[r2SCAN+rVV10] cubic GaP(110) on top of orthorhombic AlInN2(100) [wurtzite (11-20)]: work of separation = 1.28 J/m², shortest distance across = 1.73 Å, interface dipole = 0.648 eV
[r2SCAN+rVV10] CdI2-type PdTe2(0001) on top of α-GaF3(01-12) (remark: this method failed a lab check: work of separation): work of separation = 0.269 J/m²
[r2SCAN+rVV10] monoclinic Al2O3(100) on top of monoclinic Ga2O3(100): work of separation = 2.05 J/m², shortest distance across = 1.92 Å, interface dipole = 0.156 eV
[r2SCAN+rVV10] P-4m2 AlGaAs2(100) [zincblende (110)] on P21/c Ba3As14(010), fit 2: work of separation = 0.699 J/m², shortest distance across = 2.53 Å, interface dipole = 0.593 eV